Simulation summary

DFT-r2SCAN run on Nb2ZrC3 [P-3m1] finished: logarithmic mean energy of the phonons that couple in r2SCAN = 25.0 meV, London penetration depth without defects in r2SCAN = 60 nm, coherence length without defects in r2SCAN = 35 nm, spread of the superconducting gap over the Fermi surface in r2SCAN = 48 %, product of λ and the phonons' mean square energy in r2SCAN = 1204 meV²